{"formula": "(111)-oriented CoSi2 with a bare surface ending in the atomic planes Si, Co, Si", "case": "surface Si atom (bonded to 4 Co and 2 Si, and to P of the adsorbate; 1.5 Å below the adsorbate-free surface's top heavy atom) beside reacted PCl3 (split into P (on Co and Si), 2 × Cl (on Si) and Cl (on Co and Si)), surface concentration Γ = 0.91 nm⁻²", "xc": "r2SCAN ΔSCF on r2SCAN+rVV10 geometries", "remark": "its lab check passed, but had no case like this; other products may be lower", "core-level Si 2p3/2 binding energy (from the Fermi level, calibrated to one measured line) [eV]": 99.60, "core-level Si 2p3/2 binding-energy shift (relative to the substrate's own line) [eV]": 0.21, "initial-state part of the Si 2p3/2 shift (relative to the substrate's own line) [eV]": 0.19, "final-state (screening) part of the Si 2p3/2 shift (relative to the substrate's own line) [eV]": 0.02}
{"formula": "Si(111), with one H on each top Si atom", "case": "surface Si atom (bonded to 3 Si, and to Si of the adsorbate; level with the adsorbate-free surface's top heavy atom) beside reacted SiH2 (turned into SiH3 (with H from the slab, on Si)), coverage 0.87 per nm²", "xc": "r2SCAN ΔSCF on r2SCAN+rVV10 geometries", "remark": "its lab check passed, but had no case like this; other products may be lower", "core-level Si 2p3/2 binding energy (from the vacuum level of the adsorbate-free surface, calibrated to one measured line) [eV]": 104.00, "core-level Si 2p3/2 binding-energy shift (relative to the substrate's own line) [eV]": 0.01, "initial-state part of the Si 2p3/2 shift (relative to the substrate's own line) [eV]": -0.13, "final-state (screening) part of the Si 2p3/2 shift (relative to the substrate's own line) [eV]": 0.14}